{"compound": "monoclinic Pb₂ZnSeS₂", "space_group": "C2/c", "system": "cell parameters taken from Pb₂SnSeS₂", "method": "DFT (r2SCAN)", "lowest optical phonon at the zone centre (negative if imaginary) [cm⁻¹]": -140.7}
{"compound": "rhombohedral CaCdO₂", "space_group": "R3̄m", "method": "DFT (LDA)", "lowest optical phonon at the zone centre (negative if imaginary) [cm⁻¹]": 136.6}
{"compound": "tetragonal La₄Ag₃Zn", "space_group": "P4/mmm", "system": "at a pressure of 8 GPa", "method": "hybrid DFT (HSE06)", "lowest optical phonon at the zone centre (negative if imaginary) [cm⁻¹]": 44.89}
{"compound": "tetragonal K₂CdSnS₄", "space_group": "I4̄", "system": "at a pressure of 0.5 GPa", "method": "DFT (PBEsol)", "lowest optical phonon at the zone centre (negative if imaginary) [cm⁻¹]": 55.54, "mean electronic relative permittivity": 4.768, "long-wavelength refractive index (mean over directions)": 2.183, "birefringence (extraordinary less ordinary index)": -0.105}
{"compound": "monoclinic BiSb₃Te₆", "space_group": "Cm", "method": "PET-OMAD-S+D3(BJ) (machine-learned potential)", "lowest optical phonon at the zone centre (negative if imaginary) [cm⁻¹]": 35.64}
{"compound": "cubic Pt₇Ni", "space_group": "Fm3̄m", "method": "PET-OMat-S (machine-learned potential)", "lowest optical phonon at the zone centre (negative if imaginary) [cm⁻¹]": 66.11}
{"compound": "hexagonal SiSn", "space_group": "P6₃mc", "method": "GFN1-xTB (tight binding)", "lowest optical phonon at the zone centre (negative if imaginary) [cm⁻¹]": 26.38}
{"compound": "rhombohedral Hf₂Mn₃Fe", "space_group": "R3̄m", "system": "+1% [0001] uniaxial strain", "method": "DFT (r2SCAN)", "remark": "doubtful", "lowest optical phonon at the zone centre (negative if imaginary) [cm⁻¹]": 150.0}